{"compound": "NiCu3 (100)", "space_group": "No. 139", "system": "7.1 Å film", "method": "r2SCAN meta-GGA", "average nearest-neighbour interatomic distance [Å]": 2.448, "distance between the top and bottom atomic planes of the slab [Å]": 5.378, "smallest interatomic separation [Å]": 2.420}
{"compound": "VPt3Zn2", "system": "(110) slab, about 8 Å thick ({110} on the underlying tetragonal axes), with Pd for the outermost Pt", "method": "DFT (PBEsol)", "average nearest-neighbour interatomic distance [Å]": 2.583, "distance between the outermost atomic planes [Å]": 6.042, "substituent–host NN distance in the slab [Å]": 2.615}
{"compound": "Mg4Sn3 (001)", "space_group": "No. 71", "system": "11.3 Å film", "method": "r2SCAN meta-GGA", "average nearest-neighbour interatomic distance [Å]": 3.098, "distance between the top and bottom atomic planes of the slab [Å]": 9.536, "smallest interatomic separation [Å]": 3.057}
{"compound": "CaLaZn (100)", "space_group": "No. 107", "system": "3.6 Å film", "method": "r2SCAN meta-GGA", "average nearest-neighbour interatomic distance [Å]": 3.083, "distance between the top and bottom atomic planes of the slab [Å]": 3.240, "smallest interatomic separation [Å]": 2.936}
{"compound": "La3RhAl3Sn2", "space_group": "P-62m", "system": "(10-10) surface, 6.4 Å film", "method": "r2SCAN meta-GGA", "average nearest-neighbour interatomic distance [Å]": 2.816, "distance between the top and bottom atomic planes of the slab [Å]": 5.035, "smallest interatomic separation [Å]": 2.591}
{"compound": "BaSrCuGe (11-20)", "space_group": "No. 160", "system": "8.6 Å film", "method": "r2SCAN meta-GGA", "average nearest-neighbour interatomic distance [Å]": 2.771, "distance between the top and bottom atomic planes of the slab [Å]": 7.079, "smallest interatomic separation [Å]": 2.373}
{"compound": "TaMoNiAl (110)", "space_group": "No. 216", "system": "8.7 Å film", "method": "r2SCAN meta-GGA", "average nearest-neighbour interatomic distance [Å]": 2.567, "distance between the top and bottom atomic planes of the slab [Å]": 6.717, "smallest interatomic separation [Å]": 2.491}
{"compound": "Na2HgSe2 (100)", "space_group": "No. 139", "system": "10.6 Å film", "method": "HSE06 hybrid DFT", "average nearest-neighbour interatomic distance [Å]": 2.589, "distance between the top and bottom atomic planes of the slab [Å]": 8.761, "smallest interatomic separation [Å]": 2.417}
{"compound": "Ca5S4Se", "space_group": "C2/m", "system": "(010) surface, 4.0 Å film", "method": "HSE06 hybrid DFT", "average nearest-neighbour interatomic distance [Å]": 2.661, "distance between the top and bottom atomic planes of the slab [Å]": 2.612, "smallest interatomic separation [Å]": 2.642}
{"compound": "Ca3RhIn3Ge2", "space_group": "P-62m", "system": "(10-10) surface, 19.0 Å film", "method": "r2SCAN meta-GGA", "average nearest-neighbour interatomic distance [Å]": 2.883, "distance between the top and bottom atomic planes of the slab [Å]": 17.86, "smallest interatomic separation [Å]": 2.772}
{"compound": "ScCr2Te4 (110)", "space_group": "No. 12", "system": "11.3 Å film", "method": "r2SCAN meta-GGA", "average nearest-neighbour interatomic distance [Å]": 2.738, "distance between the top and bottom atomic planes of the slab [Å]": 10.45, "smallest interatomic separation [Å]": 2.652}
{"compound": "KSbF6 (001)", "space_group": "No. 225", "system": "4.5 Å film", "method": "DFT (PBEsol)", "average nearest-neighbour interatomic distance [Å]": 1.994, "distance between the top and bottom atomic planes of the slab [Å]": 3.778, "smallest interatomic separation [Å]": 1.889}
{"compound": "AgCu4 (001)", "space_group": "No. 12", "system": "4.1 Å film", "method": "r2SCAN meta-GGA", "average nearest-neighbour interatomic distance [Å]": 2.487, "distance between the top and bottom atomic planes of the slab [Å]": 3.022, "smallest interatomic separation [Å]": 2.467}
{"compound": "Pd2Ni6N", "system": "(111) film, about 8 Å thick (on the ordered crystal's own axes), with Cu for the outermost Ni", "method": "DFT (PBEsol)", "average nearest-neighbour interatomic distance [Å]": 2.042, "distance between the outermost atomic planes [Å]": 6.451, "substituent–host NN distance in the slab [Å]": 1.960}
{"compound": "HgSe", "space_group": "No. 62", "system": "2D form, 1 layer", "method": "HSE06+D3", "average nearest-neighbour interatomic distance [Å]": 2.562, "distance between the outermost atomic planes [Å]": 2.714, "unit-cell edge length a [Å]": 4.207, "lattice constant b [Å]": 6.182}
{"compound": "La4RhIn (001)", "space_group": "No. 15", "system": "8.4 Å film", "method": "r2SCAN meta-GGA", "average nearest-neighbour interatomic distance [Å]": 2.895, "distance between the top and bottom atomic planes of the slab [Å]": 7.657, "smallest interatomic separation [Å]": 2.686}